Calculations on Pd₂CuZn₃Ga₃ (P-62m) with DFT-r2SCAN yield a V_zz(Pd) of -1.10 ×10²¹ V/m², a η_Q(Pd) of 0.00, a magnitude of C_Q(Pd) of 17.5 MHz, a maximum palladium nuclear quadrupole resonance (NQR) frequency of 5.26 MHz, a V_zz(Cu) of 1.76 ×10²¹ V/m² and a η_Q(Cu) of 0.00. Calculations on La₄Rh₆O₁₉ (I23) with DFT-r2SCAN yield a V_zz(La) of 5.10 ×10²¹ V/m², a η_Q(La) of 0.00, a magnitude of C_Q(La) of 25.4 MHz, a maximum lanthanum nuclear quadrupole resonance (NQR) frequency of 5.45 MHz, a V_zz(Rh) of -6.86 ×10²¹ V/m² and a η_Q(Rh) of 0.42. With DFT-r2SCAN, we obtain for V₄BC₂ (Cmcm) a V_zz(B) of 0.50 ×10²¹ V/m², a η_Q(B) of 0.41, a magnitude of C_Q(B) of 0.494 MHz, a maximum boron nuclear quadrupole resonance (NQR) frequency of 0.254 MHz, a V_zz(C) of -0.80 ×10²¹ V/m² and a η_Q(C) of 0.40. With DFT-r2SCAN, we obtain for NaAmS₂ (R-3m) a V_zz(Na) of -0.07 ×10²¹ V/m², a η_Q(Na) of 0.00, a magnitude of C_Q(Na) of 0.179 MHz, a maximum sodium nuclear quadrupole resonance (NQR) frequency of 0.090 MHz, a V_zz(S) of 0.92 ×10²¹ V/m² and a η_Q(S) of 0.00. Calculations on Ti₃SnO₈ (P2) with DFT-r2SCAN yield a V_zz(Sn) of 3.91 ×10²¹ V/m² and a η_Q(Sn) of 0.71. Calculations on Cu₅In (P-62m) with DFT-r2SCAN yield a V_zz(In) of 3.50 ×10²¹ V/m², a η_Q(In) of 0.00, a magnitude of C_Q(In) of 65.3 MHz and a maximum indium nuclear quadrupole resonance (NQR) frequency of 10.9 MHz. With DFT-r2SCAN, we obtain for SrCaGaAl (Amm2) a V_zz(Al) of -1.33 ×10²¹ V/m², a η_Q(Al) of 0.82, a magnitude of C_Q(Al) of 4.72 MHz and a maximum aluminum nuclear quadrupole resonance (NQR) frequency of 1.29 MHz. Calculations on CaNi₂RuGa₄ (R-3m) with DFT-r2SCAN yield a V_zz(Ca) of 0.33 ×10²¹ V/m², a η_Q(Ca) of 0.00, a magnitude of C_Q(Ca) of 0.325 MHz, a maximum calcium nuclear quadrupole resonance (NQR) frequency of 0.070 MHz, a V_zz(Ni) of -0.21 ×10²¹ V/m² and a η_Q(Ni) of 0.00.